DFT results

r²SCAN predicts that Co4Al5Si3 (P-43m) has a formation energy of -0.3 eV per atom.

r2SCAN+rVV10 gives orthorhombic Mg2NaCsSbAs (Imm2) (remark: doubtful: it includes the strain energy of another functional's geometry) a formation energy of -0.7 eV per atom.

r²SCAN gives V4NbB4 (I4/m) a formation energy of -0.4 eV per atom.

r2SCAN+rVV10 predicts that orthorhombic Zr2PbCaO6 (Imm2) has a formation energy of -3.2 eV per atom.

mBEEF gives orthorhombic Cu2AgRu (Pmm2) a formation energy of 0.4 eV per atom.

AM05 gives Zn3AsBr3 (Pm) (remark: doubtful: it includes the strain energy of another functional's geometry) a formation energy of -0.6 eV per atom.

r2SCAN+rVV10 gives tetragonal IrMo (P4/mmm) a formation energy of -0.3 eV per atom.

SevenNet-l3i5 (machine-learned potential) gives rhombohedral Sn3NO4F3 (R3) a formation energy of -1.3 eV per atom.

r²SCAN predicts that CuHfN2 (P3m1) has a formation energy of -0.7 eV per atom.

vdW-DF-cx gives hexagonal Ga5AuZr3 (P-62m) (remark: doubtful: it includes the strain energy of another functional's geometry) a formation energy of -0.5 eV per atom.

HSE predicts that Mg2PbHg3Se3Te3 (Cm) has a formation energy of -0.6 eV per atom.

HSE gives tetragonal Si4CGe3 (P-4m2) a formation energy of 0.3 eV per atom.